non-crystalline In–Ga–Zn oxide with [In]:[Ga]:[Zn] = 3:2:1, O atom (neighbours Ga at 1.86 Å (which has 4 O), Zn at 1.99 Å (4 O), In at 2.04 Å (4 O)), defect-free, melt-quenched sample 5, broadened by 1 eV, energy scale aligned to the experimental peak of ZnO by r²SCAN with half a core hole (remark: such values missed their lab check; a learned potential made the glass) -> leading-edge position of the O K-edge XAS at σ_abs = 0.25 Mb 531.20 eV, O K-edge absorption centroid position in the 528–548 eV window 538.97 eV, location of the 1st of 4 maxima in the O K-edge absorption cross-section 534.7 eV, O K-edge absorption peak energy (2nd of 4 peaks) 537.7 eV, O K-edge absorption peak energy (3rd of 4 peaks) 544.0 eV, 4th peak energy in O K-XANES (of 4 peaks) 546.6 eV
amorphous In-Ga-Zn oxide (In:Ga:Zn = 1:1:2), O atom (neighbours Zn at 1.92 Å (which has 4 O), Zn at 1.95 Å (4 O), In at 2.02 Å (5 O)), defect-free, quenched sample 5, 1 eV broadening, energy scale calibrated to ZnO's measured peak by r²SCAN with a full core hole (remark: such values missed their lab check; a learned potential made the glass) -> leading-edge position of the O K-edge XAS at σ_abs = 0.25 Mb 530.89 eV, O K-edge absorption centroid position in the 528–548 eV window 538.65 eV, location of the 1st of 4 maxima in the O K-edge absorption cross-section 532.8 eV, O K-edge absorption peak energy (2nd of 4 peaks) 534.6 eV, O K-edge absorption peak energy (3rd of 4 peaks) 538.2 eV, 4th peak energy in O K-XANES (of 4 peaks) 543.9 eV
amorphous GaZnO_x (Ga/Zn = 5/1), O atom (neighbours Ga at 1.82 Å (which has 4 O), Ga at 1.87 Å (4 O), Zn at 2.26 Å (5 O)), lower-energy rearrangement of defect-free quenched sample 4, with a broadening of 1 eV, photon energies calibrated to the peak measured for ZnO by r²SCAN with a full core hole (remark: such values missed their lab check; a learned potential made the glass) -> leading-edge position of the O K-edge XAS at σ_abs = 0.25 Mb 532.30 eV, O K-edge absorption centroid position in the 528–548 eV window 538.40 eV, location of the 1st of 3 maxima in the O K-edge absorption cross-section 534.6 eV, O K-edge absorption peak energy (2nd of 3 peaks) 537.4 eV, O K-edge absorption peak energy (3rd of 3 peaks) 546.3 eV
InGaZnO4 (amorphous, low density, 5.24 g/cm³), O atom (neighbours Ga at 1.91 Å (which has 5 O), In at 2.03 Å (5 O), In at 2.15 Å (7 O), In at 2.51 Å (6 O)), defect-free, melt-quenched sample 2, broadened by 1 eV, energy scale aligned to the experimental peak of ZnO by r²SCAN with half a core hole (remark: such values missed their lab check; a learned potential made the glass) -> leading-edge position of the O K-edge XAS at σ_abs = 0.25 Mb 531.31 eV, O K-edge absorption centroid position in the 528–548 eV window 538.81 eV, location of the 1st of 4 maxima in the O K-edge absorption cross-section 534.3 eV, O K-edge absorption peak energy (2nd of 4 peaks) 536.1 eV, O K-edge absorption peak energy (3rd of 4 peaks) 540.9 eV, 4th peak energy in O K-XANES (of 4 peaks) 544.2 eV
non-crystalline In–Ga–Zn oxide with [In]:[Ga]:[Zn] = 4:1:1, O atom (neighbours Zn at 2.05 Å (which has 4 O), In at 2.15 Å (5 O), In at 2.16 Å (6 O), In at 2.41 Å (6 O); 2.56 Å from the defect) at an O vacancy (charge +2; the missing O was bonded to 3 In and 2 Zn; nearest metals In at 2.3 Å, Zn at 2.5 Å, In at 2.5 Å, Zn at 2.5 Å and In at 2.6 Å), broadening width 1 eV, energies corrected to reproduce the experimental peak in ZnO by LAK with a full core hole on r²SCAN geometries (remark: such values missed their lab check; a learned potential made the glass; includes a lasting rearrangement of the glass) -> leading-edge position of the O K-edge XAS at σ_abs = 0.25 Mb 531.48 eV, O K-edge absorption centroid position in the 528–548 eV window 537.84 eV, location of the 1st of 2 maxima in the O K-edge absorption cross-section 534.3 eV, O K-edge absorption peak energy (2nd of 2 peaks) 538.2 eV
amorphous Ga2O3, O atom (neighbours Ga at 1.82 Å (which has 4 O), Ga at 1.86 Å (4 O), Ga at 2.13 Å (5 O)), defect-free, quenched sample 6, rearranged to a lower form, 1 eV broadening, energy scale calibrated to ZnO's measured peak by r²SCAN with a full core hole (remark: such values missed their lab check; a learned potential made the glass) -> leading-edge position of the O K-edge XAS at σ_abs = 0.25 Mb 532.08 eV, O K-edge absorption centroid position in the 528–548 eV window 538.82 eV, location of the 1st of 2 maxima in the O K-edge absorption cross-section 535.4 eV, O K-edge absorption peak energy (2nd of 2 peaks) 539.1 eV
amorphous In-Zn oxide (In:Zn = 5:1), O atom (of those within 4 Å) whose 1s level changes most at an O vacancy (charge 0) by r²SCAN with half a core hole (remark: such values missed their lab check; a learned potential made the glass; most sites may ionize in a larger cell; some sites aren't minima in HSE06; some sites include a lasting rearrangement of the glass) -> mean of 21 site-resolved O K-edge NEXAFS onsets (threshold of 0.25 Mb, spectra broadened by 1 eV and calibrated to the experimental peak of ZnO) 531.11 eV, lowest O K-edge XAS onset energy among 21 sites (at a cross section of 0.25 Mb, broadened by 1 eV, aligned to the experimental ZnO peak) 530.14 eV, O K-edge XANES onset energy (maximum across 21 sites, 0.25 Mb cross-section criterion, 1 eV broadening, energy scale aligned with the measured ZnO peak) 531.61 eV, spread (1 s.d.) of the X-ray absorption onset at the oxygen K edge among 21 sites 0.33 eV, mean O K-edge leading-edge position at 0.25 Mb for the 3 sites with 2 In and 2 Zn in the first coordination shell (1 eV broadening, calibrated to the experimental ZnO peak position) 531.33 eV, 4-site average of the K-shell photoabsorption threshold E_th of O in 3-fold In coordination (0.25 Mb crossing, 1 eV smearing, calibrated to the experimental ZnO peak position) 530.87 eV
non-crystalline In–Ga–Zn oxide with [In]:[Ga]:[Zn] = 2:1:2, O atom (neighbours Zn at 2.01 Å (which has 4 O), Ga at 2.17 Å (5 O), In at 2.18 Å (6 O), In at 2.27 Å (6 O)), defect-free, melt-quenched sample 5, broadened by 1 eV, energy scale aligned to the experimental peak of ZnO by r²SCAN with a full core hole (remark: such values missed their lab check; a learned potential made the glass) -> leading-edge position of the O K-edge XAS at σ_abs = 0.25 Mb 531.77 eV, O K-edge absorption centroid position in the 528–548 eV window 538.01 eV, location of the 1st of 3 maxima in the O K-edge absorption cross-section 534.0 eV, O K-edge absorption peak energy (2nd of 3 peaks) 538.8 eV, O K-edge absorption peak energy (3rd of 3 peaks) 544.4 eV
non-crystalline In–Ga–Zn oxide with [In]:[Ga]:[Zn] = 3:1:1, O atom (neighbours In at 2.14 Å (which has 6 O), In at 2.20 Å (6 O), In at 2.20 Å (5 O), In at 2.24 Å (6 O)), defect-free, melt-quenched sample 6, broadened by 1 eV, energy scale aligned to the experimental peak of ZnO by r²SCAN with a full core hole (remark: such values missed their lab check; a learned potential made the glass) -> leading-edge position of the O K-edge XAS at σ_abs = 0.25 Mb 531.87 eV, O K-edge absorption centroid position in the 528–548 eV window 537.89 eV, location of the 1st of 3 maxima in the O K-edge absorption cross-section 533.6 eV, O K-edge absorption peak energy (2nd of 3 peaks) 536.3 eV, O K-edge absorption peak energy (3rd of 3 peaks) 538.6 eV
amorphous Ga-Zn oxide (Ga:Zn = 2:1), O atom (neighbours Ga at 1.81 Å (which has 4 O), Ga at 1.86 Å (4 O), Zn at 1.99 Å (4 O)), defect-free, quenched sample 6, 1 eV broadening, energy scale calibrated to ZnO's measured peak by LAK with a full core hole on r²SCAN geometries (remark: such values missed their lab check; a learned potential made the glass) -> leading-edge position of the O K-edge XAS at σ_abs = 0.25 Mb 532.78 eV, O K-edge absorption centroid position in the 528–548 eV window 538.84 eV, location of the 1st of 2 maxima in the O K-edge absorption cross-section 537.4 eV, O K-edge absorption peak energy (2nd of 2 peaks) 545.7 eV
amorphous In-Zn oxide (In:Zn = 1:2), O atom (neighbours Zn at 1.98 Å (which has 4 O), Zn at 2.04 Å (4 O), Zn at 2.06 Å (4 O), In at 2.17 Å (6 O)), defect-free, quenched sample 7, 1 eV broadening, energy scale calibrated to ZnO's measured peak by r²SCAN with a full core hole (remark: such values missed their lab check; a learned potential made the glass) -> leading-edge position of the O K-edge XAS at σ_abs = 0.25 Mb 531.90 eV, O K-edge absorption centroid position in the 528–548 eV window 538.28 eV, location of the 1st of 3 maxima in the O K-edge absorption cross-section 533.4 eV, O K-edge absorption peak energy (2nd of 3 peaks) 537.2 eV, O K-edge absorption peak energy (3rd of 3 peaks) 544.2 eV
amorphous InZnO_x (In/Zn = 1/1), O atom (neighbours Zn at 1.99 Å (which has 4 O), In at 2.10 Å (6 O), In at 2.23 Å (6 O), In at 2.28 Å (5 O)), defect-free, melt-quenched sample 5, broadened by 1 eV, energy scale aligned to the experimental peak of ZnO by LAK with a full core hole on r²SCAN geometries (remark: such values missed their lab check; a learned potential made the glass) -> leading-edge position of the O K-edge XAS at σ_abs = 0.25 Mb 531.82 eV, O K-edge absorption centroid position in the 528–548 eV window 538.18 eV, location of the 1st of 2 maxima in the O K-edge absorption cross-section 534.0 eV, O K-edge absorption peak energy (2nd of 2 peaks) 537.6 eV
amorphous GaZnO_x (Ga/Zn = 1/1), O atom (neighbours Ga at 1.89 Å (which has 4 O), Ga at 1.89 Å (4 O), Zn at 2.09 Å (5 O), Zn at 2.16 Å (4 O)), defect-free, melt-quenched sample 5, broadened by 1 eV, energy scale aligned to the experimental peak of ZnO by LAK with a full core hole on r²SCAN geometries (remark: such values missed their lab check; a learned potential made the glass) -> leading-edge position of the O K-edge XAS at σ_abs = 0.25 Mb 533.05 eV, O K-edge absorption centroid position in the 528–548 eV window 538.51 eV, location of the 1st of 2 maxima in the O K-edge absorption cross-section 535.2 eV, O K-edge absorption peak energy (2nd of 2 peaks) 544.2 eV
amorphous InGaO_x (In/Ga = 1/5), O atom (neighbours Ga at 1.85 Å (which has 4 O), Ga at 1.87 Å (4 O), In at 2.19 Å (6 O)), defect-free, melt-quenched sample 5, broadened by 1 eV, energy scale aligned to the experimental peak of ZnO by r²SCAN with a full core hole (remark: such values missed their lab check; a learned potential made the glass) -> leading-edge position of the O K-edge XAS at σ_abs = 0.25 Mb 532.65 eV, O K-edge absorption centroid position in the 528–548 eV window 538.27 eV, location of the 1st of 3 maxima in the O K-edge absorption cross-section 534.3 eV, O K-edge absorption peak energy (2nd of 3 peaks) 537.6 eV, O K-edge absorption peak energy (3rd of 3 peaks) 544.5 eV
non-crystalline In–Ga–Zn oxide with [In]:[Ga]:[Zn] = 10:1:1, O atom (neighbours Ga at 1.90 Å (which has 4 O), In at 2.15 Å (5 O), In at 2.17 Å (5 O)), defect-free, melt-quenched sample 7, broadened by 1 eV, energy scale aligned to the experimental peak of ZnO by LAK with a full core hole on r²SCAN geometries (remark: such values missed their lab check; a learned potential made the glass) -> leading-edge position of the O K-edge XAS at σ_abs = 0.25 Mb 531.40 eV, O K-edge absorption centroid position in the 528–548 eV window 538.23 eV, location of the 1st of 3 maxima in the O K-edge absorption cross-section 533.1 eV, O K-edge absorption peak energy (2nd of 3 peaks) 537.3 eV, O K-edge absorption peak energy (3rd of 3 peaks) 546.0 eV
non-crystalline In–Ga–Zn oxide with [In]:[Ga]:[Zn] = 5:1:3, O atom (neighbours Zn at 2.08 Å (which has 4 O), In at 2.17 Å (6 O), In at 2.18 Å (6 O), In at 2.29 Å (5 O)), defect-free, melt-quenched sample 5, broadened by 1 eV, energy scale aligned to the experimental peak of ZnO by r²SCAN with half a core hole (remark: such values missed their lab check; a learned potential made the glass) -> leading-edge position of the O K-edge XAS at σ_abs = 0.25 Mb 531.26 eV, O K-edge absorption centroid position in the 528–548 eV window 538.32 eV, location of the 1st of 4 maxima in the O K-edge absorption cross-section 533.3 eV, O K-edge absorption peak energy (2nd of 4 peaks) 538.0 eV, O K-edge absorption peak energy (3rd of 4 peaks) 540.8 eV, 4th peak energy in O K-XANES (of 4 peaks) 544.6 eV
non-crystalline In–Ga–Zn oxide with [In]:[Ga]:[Zn] = 2:1:1, O atom (neighbours Ga at 1.97 Å (which has 4 O), Ga at 1.99 Å (4 O), Zn at 2.11 Å (4 O), In at 2.30 Å (6 O); 2.21 Å from the defect) at an O vacancy (charge +2; the missing O was bonded to 1 In, 1 Ga and 1 Zn; nearest metals Ga at 2.1 Å, Zn at 2.1 Å, In at 2.3 Å, In at 3.7 Å and In at 3.8 Å), broadening width 1 eV, energies corrected to reproduce the experimental peak in ZnO by LAK with a full core hole on r²SCAN geometries (remark: such values missed their lab check; a learned potential made the glass) -> leading-edge position of the O K-edge XAS at σ_abs = 0.25 Mb 531.98 eV, O K-edge absorption centroid position in the 528–548 eV window 538.42 eV, location of the 1st of 3 maxima in the O K-edge absorption cross-section 534.3 eV, O K-edge absorption peak energy (2nd of 3 peaks) 538.4 eV, O K-edge absorption peak energy (3rd of 3 peaks) 543.7 eV
amorphous GaZnO_x (Ga/Zn = 1/5), O atom (neighbours Ga at 1.87 Å (which has 4 O), Zn at 1.99 Å (4 O), Zn at 2.05 Å (5 O), Zn at 2.06 Å (4 O)), defect-free, melt-quenched sample 5, broadened by 1 eV, energy scale aligned to the experimental peak of ZnO by LAK with a full core hole on r²SCAN geometries (remark: such values missed their lab check; a learned potential made the glass) -> leading-edge position of the O K-edge XAS at σ_abs = 0.25 Mb 532.37 eV, O K-edge absorption centroid position in the 528–548 eV window 538.59 eV, location of the 1st of 3 maxima in the O K-edge absorption cross-section 534.2 eV, O K-edge absorption peak energy (2nd of 3 peaks) 536.0 eV, O K-edge absorption peak energy (3rd of 3 peaks) 543.8 eV
amorphous InGaO_x (In/Ga = 2/1), O atom (of a hydroxyl; neighbours In at 2.18 Å (which has 6 O), Ga at 2.24 Å (6 O), In at 2.25 Å (6 O); H at 0.979 Å; 0.98 Å from the defect) at interstitial H (charge +1; as a hydroxyl; nearest metals Ga at 2.6 Å, In at 2.7 Å, In at 2.8 Å, In at 2.8 Å and Ga at 3.1 Å), broadening width 1 eV, energies corrected to reproduce the experimental peak in ZnO by LAK with a full core hole on r²SCAN geometries (remark: such values missed their lab check; a learned potential made the glass) -> leading-edge position of the O K-edge XAS at σ_abs = 0.25 Mb 533.66 eV, O K-edge absorption centroid position in the 528–548 eV window 539.27 eV, X-ray energy at which the O K-edge absorption has its only peak 536.6 eV
non-crystalline In–Ga–Zn oxide with [In]:[Ga]:[Zn] = 1:2:1, O atom (neighbours Ga at 1.84 Å (which has 4 O), Zn at 1.91 Å (4 O), In at 2.15 Å (5 O)), defect-free, melt-quenched sample 6, broadened by 1 eV, energy scale aligned to the experimental peak of ZnO by r²SCAN with a full core hole (remark: such values missed their lab check; a learned potential made the glass) -> leading-edge position of the O K-edge XAS at σ_abs = 0.25 Mb 532.01 eV, O K-edge absorption centroid position in the 528–548 eV window 538.35 eV, location of the 1st of 4 maxima in the O K-edge absorption cross-section 533.9 eV, O K-edge absorption peak energy (2nd of 4 peaks) 536.3 eV, O K-edge absorption peak energy (3rd of 4 peaks) 542.1 eV, 4th peak energy in O K-XANES (of 4 peaks) 545.2 eV
non-crystalline In–Ga–Zn oxide with [In]:[Ga]:[Zn] = 1:3:2, O atom (of a hydroxyl; neighbours Ga at 1.87 Å (which has 4 O), In at 2.20 Å (5 O); H at 0.975 Å; 0.97 Å from the defect) at interstitial H (charge +1; as a hydroxyl; nearest metals Ga at 2.4 Å, In at 2.6 Å, Ga at 2.7 Å, Zn at 2.9 Å and Ga at 3.2 Å), broadening width 1 eV, energies corrected to reproduce the experimental peak in ZnO by r²SCAN with a full core hole (remark: such values missed their lab check; a learned potential made the glass) -> leading-edge position of the O K-edge XAS at σ_abs = 0.25 Mb 533.82 eV, O K-edge absorption centroid position in the 528–548 eV window 539.49 eV, location of the 1st of 3 maxima in the O K-edge absorption cross-section 537.0 eV, O K-edge absorption peak energy (2nd of 3 peaks) 539.7 eV, O K-edge absorption peak energy (3rd of 3 peaks) 546.4 eV
non-crystalline In–Ga–Zn oxide with [In]:[Ga]:[Zn] = 2:1:3, O atom (of a hydroxyl; neighbours Ga at 1.91 Å (which has 4 O), Zn at 2.23 Å (5 O), In at 2.30 Å (6 O); H at 1.012 Å; 1.01 Å from the defect) at interstitial H (charge +1; as a hydroxyl; nearest metals Ga at 2.2 Å, Zn at 2.4 Å, Zn at 2.6 Å, Ga at 2.9 Å and In at 2.9 Å), broadening width 1 eV, energies corrected to reproduce the experimental peak in ZnO by r²SCAN with half a core hole (remark: such values missed their lab check; a learned potential made the glass) -> leading-edge position of the O K-edge XAS at σ_abs = 0.25 Mb 533.60 eV, O K-edge absorption centroid position in the 528–548 eV window 540.12 eV, location of the 1st of 2 maxima in the O K-edge absorption cross-section 536.2 eV, O K-edge absorption peak energy (2nd of 2 peaks) 539.7 eV
non-crystalline In–Ga–Zn oxide with [In]:[Ga]:[Zn] = 1:4:1, O atom (neighbours Ga at 1.83 Å (which has 4 O), Ga at 1.90 Å (4 O), Zn at 2.00 Å (4 O); 2.4 Å from the defect) at an O vacancy (charge +2; the missing O was bonded to 2 Ga and 1 Zn; nearest metals Ga at 2.3 Å, Zn at 2.4 Å, Ga at 2.6 Å, Ga at 3.5 Å and Ga at 3.6 Å), broadening width 1 eV, energies corrected to reproduce the experimental peak in ZnO by r²SCAN with a full core hole (remark: such values missed their lab check; a learned potential made the glass) -> leading-edge position of the O K-edge XAS at σ_abs = 0.25 Mb 532.43 eV, O K-edge absorption centroid position in the 528–548 eV window 538.70 eV, location of the 1st of 4 maxima in the O K-edge absorption cross-section 534.1 eV, O K-edge absorption peak energy (2nd of 4 peaks) 538.5 eV, O K-edge absorption peak energy (3rd of 4 peaks) 542.2 eV, 4th peak energy in O K-XANES (of 4 peaks) 546.5 eV
amorphous In-Zn oxide (In:Zn = 1:5), O atom (of those within 4 Å) whose 1s level changes most at an O vacancy (charge +2) by LAK with a full core hole on r²SCAN geometries (remark: such values missed their lab check; a learned potential made the glass; some sites aren't minima in HSE06; some sites include a lasting rearrangement of the glass) -> mean of 25 site-resolved O K-edge NEXAFS onsets (threshold of 0.25 Mb, spectra broadened by 1 eV and calibrated to the experimental peak of ZnO) 531.64 eV, lowest O K-edge XAS onset energy among 25 sites (at a cross section of 0.25 Mb, broadened by 1 eV, aligned to the experimental ZnO peak) 530.14 eV, O K-edge XANES onset energy (maximum across 25 sites, 0.25 Mb cross-section criterion, 1 eV broadening, energy scale aligned with the measured ZnO peak) 532.20 eV, spread (1 s.d.) of the X-ray absorption onset at the oxygen K edge among 25 sites 0.42 eV, mean O K-edge leading-edge position at 0.25 Mb for the 3 sites with 2 In and 2 Zn in the first coordination shell (1 eV broadening, calibrated to the experimental ZnO peak position) 531.58 eV, mean O K-edge leading-edge position at 0.25 Mb for the 11 sites with 1 In and 3 Zn in the first coordination shell (1 eV broadening, calibrated to the experimental ZnO peak position) 531.50 eV
amorphous InZnO_x (In/Zn = 2/1), O atom (neighbours Zn at 1.98 Å (which has 4 O), In at 2.16 Å (6 O), In at 2.19 Å (6 O), In at 2.30 Å (6 O)), defect-free, melt-quenched sample 6, broadened by 1 eV, energy scale aligned to the experimental peak of ZnO by r²SCAN with a full core hole (remark: such values missed their lab check; a learned potential made the glass) -> leading-edge position of the O K-edge XAS at σ_abs = 0.25 Mb 531.72 eV, O K-edge absorption centroid position in the 528–548 eV window 538.20 eV, location of the 1st of 4 maxima in the O K-edge absorption cross-section 533.6 eV, O K-edge absorption peak energy (2nd of 4 peaks) 536.9 eV, O K-edge absorption peak energy (3rd of 4 peaks) 539.5 eV, 4th peak energy in O K-XANES (of 4 peaks) 545.2 eV
amorphous InGaO_x (In/Ga = 1/2), O atom (neighbours Ga at 1.84 Å (which has 4 O), Ga at 1.87 Å (4 O), Ga at 1.88 Å (4 O)), defect-free, melt-quenched sample 1, broadened by 1 eV, energy scale aligned to the experimental peak of ZnO by r²SCAN with a full core hole (remark: such values missed their lab check; a learned potential made the glass) -> leading-edge position of the O K-edge XAS at σ_abs = 0.25 Mb 533.23 eV, O K-edge absorption centroid position in the 528–548 eV window 539.08 eV, location of the 1st of 3 maxima in the O K-edge absorption cross-section 535.0 eV, O K-edge absorption peak energy (2nd of 3 peaks) 537.3 eV, O K-edge absorption peak energy (3rd of 3 peaks) 544.2 eV
amorphous Ga-Zn oxide (Ga:Zn = 1:2), O atom (neighbours Zn at 1.92 Å (which has 3 O), Zn at 1.98 Å (4 O), Zn at 1.99 Å (4 O), Zn at 2.04 Å (4 O)), defect-free, quenched sample 7, 1 eV broadening, energy scale calibrated to ZnO's measured peak by r²SCAN with half a core hole (remark: such values missed their lab check; a learned potential made the glass) -> leading-edge position of the O K-edge XAS at σ_abs = 0.25 Mb 532.20 eV, O K-edge absorption centroid position in the 528–548 eV window 539.12 eV, location of the 1st of 2 maxima in the O K-edge absorption cross-section 535.1 eV, O K-edge absorption peak energy (2nd of 2 peaks) 543.5 eV
non-crystalline In–Ga–Zn oxide with [In]:[Ga]:[Zn] = 2:2:1, O atom (of a hydroxyl; neighbours Zn at 1.99 Å (which has 4 O), In at 2.15 Å (6 O); H at 0.986 Å; 0.99 Å from the defect) at interstitial H (charge +1; as a hydroxyl; nearest metals Zn at 2.3 Å, Zn at 2.5 Å, In at 2.7 Å, Ga at 2.9 Å and Ga at 3.0 Å), broadening width 1 eV, energies corrected to reproduce the experimental peak in ZnO by r²SCAN with a full core hole (remark: such values missed their lab check; a learned potential made the glass; includes a lasting rearrangement of the glass) -> leading-edge position of the O K-edge XAS at σ_abs = 0.25 Mb 533.25 eV, O K-edge absorption centroid position in the 528–548 eV window 539.38 eV, location of the 1st of 2 maxima in the O K-edge absorption cross-section 536.7 eV, O K-edge absorption peak energy (2nd of 2 peaks) 539.1 eV
amorphous In-Ga oxide (In:Ga = 1:1), O atom (neighbours Ga at 2.01 Å (which has 4 O), In at 2.17 Å (5 O), In at 2.19 Å (6 O), In at 2.22 Å (5 O); 1.63 Å from the defect) at an O vacancy (charge +2; the missing O was bonded to 4 In; nearest metals In at 2.1 Å, In at 2.2 Å, In at 2.2 Å, In at 2.2 Å and Ga at 3.4 Å), 1 eV broadening, energy scale calibrated to ZnO's measured peak by r²SCAN with half a core hole (remark: such values missed their lab check; a learned potential made the glass) -> leading-edge position of the O K-edge XAS at σ_abs = 0.25 Mb 531.94 eV, O K-edge absorption centroid position in the 528–548 eV window 538.43 eV, location of the 1st of 4 maxima in the O K-edge absorption cross-section 533.7 eV, O K-edge absorption peak energy (2nd of 4 peaks) 537.4 eV, O K-edge absorption peak energy (3rd of 4 peaks) 540.9 eV, 4th peak energy in O K-XANES (of 4 peaks) 546.3 eV